Calculated properties

Task: estimate the N12-SX result for the (11-20) surface of Mg4ZnSe5 (R3m) (8.3 Å film).
Answer: calculated bandgap 3.61 eV

Q: What does PBEsol+U give for the (010) surface of FeBi₂SnO₆ (P2₁/c) (12.0 Å film)?
A: The EA is 3.47 eV.

Q: What does r²SCAN give for HgZn₂Se₃ (Cc)?
A: The electron effective mass is 0.08 mₑ.

Task: estimate the BEEF-vdW result for WMo₂CrN₄ (P6̄m2).
Answer: electronic density of states near the Fermi level (within about 0.2 eV) 0.523 states/eV per atom

Q: What does HSE12s give for a (110) film of ZrO2 (about 7 Å thick)?
A: The EA is 1.55 eV.

Task: estimate the LDA result for a neutral vacancy on the Mo sublattice (site 1 of 4) in molybdic oxide (P1) (32-atom cell, Mo-rich) (remark: doubtful: it includes the strain energy of another functional's geometry).
Answer: defect formation enthalpy ΔH_f 11.30 eV

Q: What does HSE06 give for substitutional Ge on the Sn site in PtNi₅Sn₂ (I4/mmm) (1 in 8)?
A: The electronic density of states near the Fermi level (within about 0.4 eV) is 0.421 states/eV per atom.

Q: What does MACE-MPA-0 (machine-learned potential) give for substitutional S on the O site (next to 3 Ca and 3 Mg) in Ca₂MgO₃ (P3̄m1) (1 in 12)?
A: The substitutional energy is 3.66 eV.